First-principles data

HfZrO4 (Cmmm), electrons by PBEsol on HSE06 bands with spin–orbit coupling (remark: The power factor isn't converged with the carriers' mesh of wavevectors) → drift mobility μ_d at room temperature 37 cm² V⁻¹ s⁻¹, density-of-states-weighted mobility at room temperature 98 cm² V⁻¹ s⁻¹, D(300 K) 0.96 cm²/s, carrier momentum relaxation time τ_m at room temperature 19 fs, acoustic-mode share of the electrical resistance to the nearest 5 per cent 0.00, conductivity mass (300 K) 0.94 m0